First-principles data

Task: estimate the r2SCAN result for Sr4Ca4Mg [I4/mmm].
Answer: energy width ΔE of the hyperbolic window 0.00 eV and average interband dielectric loss factor ε″ over the 800–2500 nm band 23

Task: estimate the r2SCAN result for Y2Pt4Ga3Ge [P-4m2].
Answer: energy width ΔE of the hyperbolic window 0.00 eV and average interband dielectric loss factor ε″ over the 800–2500 nm band 47

Task: estimate the r2SCAN result for Ba$_2$MgIn$_4$Sn$_3$ [P-4m2, No. 115].
Answer: energy width ΔE of the hyperbolic window 0.12 eV and average interband dielectric loss factor ε″ over the 800–2500 nm band 33

Task: estimate the r2SCAN result for SrCu$_5$In$_2$ [Immm, No. 71].
Answer: energy width ΔE of the hyperbolic window 0.00 eV and average interband dielectric loss factor ε″ over the 800–2500 nm band 46

Task: estimate the r2SCAN result for LaRh$_2$Ga$_2$ [I4/mmm, No. 139].
Answer: energy width ΔE of the hyperbolic window 0.00 eV and average interband dielectric loss factor ε″ over the 800–2500 nm band 27

Task: estimate the r2SCAN result for ordered LaGe$_{1.5}$Si$_{0.5}$ [Pmm2, No. 25].
Answer: energy width ΔE of the hyperbolic window 0.00 eV and average interband dielectric loss factor ε″ over the 800–2500 nm band 36

Q: What does r2SCAN give for Mo$_5$NiRh$_6$ [Immm, No. 71]?
A: The energy width ΔE of the hyperbolic window is 0.00 eV and the average interband dielectric loss factor ε″ over the 800–2500 nm band is 86.

Q: What does r2SCAN give for La$_2$Cu$_5$Zn$_{12}$ [R-3m, No. 166]?
A: The energy width ΔE of the hyperbolic window is 0.00 eV and the average interband dielectric loss factor ε″ over the 800–2500 nm band is 61.

Task: estimate the r2SCAN result for Ni6In2N [P4/mmm].
Answer: energy width ΔE of the hyperbolic window 0.00 eV and average interband dielectric loss factor ε″ over the 800–2500 nm band 39

Task: estimate the r2SCAN result for Zr3NiO [Cmcm].
Answer: energy width ΔE of the hyperbolic window 0.00 eV and average interband dielectric loss factor ε″ over the 800–2500 nm band 32

Task: estimate the r2SCAN result for Sr$_5$Mg$_4$Al [P4/mmm, No. 123].
Answer: energy width ΔE of the hyperbolic window 0.00 eV and average interband dielectric loss factor ε″ over the 800–2500 nm band 19

Q: What does r2SCAN give for MgPt$_2$Zn$_2$Ga$_2$ [R-3m, No. 166]?
A: The energy width ΔE of the hyperbolic window is 0.00 eV and the average interband dielectric loss factor ε″ over the 800–2500 nm band is 36.